DFT results

We ran rev-vdW-DF2 on MoOCl4 adsorbed on Mo(110) precovered with 8.0 Cl per nm² (1.12 nm² cell) (remark: the layer rearranges into a higher form than its reference, and a lower one may exist; an adsorbed state may be short-lived) and found that its shortest Cl–Mo bond length between adsorbate and surface is 2.49 angstrom, its shortest O–Mo bond length between adsorbate and surface is 2.15 angstrom, its longest molybdenum-chlorine bond length in the adsorbate is 2.50 angstrom and its d(Mo–O) in the adsorbate is 2.02 angstrom.